Q: What does DFT-HSE06 give for LaAu4In3 [P4/mmm] (remark: without LO-TO splitting)?
A: The highest zone-center phonon is 180 cm⁻¹.

Q: What does DFT (LDA) give for InAlB2N4 [P3m1] (remark: without LO-TO splitting)?
A: The highest zone-center phonon is 1161 cm⁻¹.

Q: What does PET-OMat-S (machine-learned potential) give for Hf2Cu2GaSiAs2 [P-4m2] (remark: without LO-TO splitting)?
A: The highest zone-center phonon is 257 cm⁻¹.

Task: estimate the PET-OMat-S (machine-learned potential) result for Fe5Pt4Ni [P4/mmm] (remark: without LO-TO splitting).
Answer: highest zone-center phonon 288 cm⁻¹

Task: estimate the DFT-PBEsol result for Fr3RbBrCl3 [Amm2] (remark: without LO-TO splitting).
Answer: highest zone-center phonon 137 cm⁻¹

Task: estimate the DFT-PBEsol result for USn [R-3m] (+1.6% uniaxial strain along [0001]) (remark: without LO-TO splitting).
Answer: highest zone-center phonon 142 cm⁻¹

Task: estimate the optB88-vdW result for Pt5Ag [P-62m] (remark: without LO-TO splitting).
Answer: highest zone-center phonon 175 cm⁻¹

Task: estimate the optPBE-vdW result for TaCo2 [Fd-3m] (on the lattice of PuCo2) (remark: without LO-TO splitting).
Answer: highest zone-center phonon 323 cm⁻¹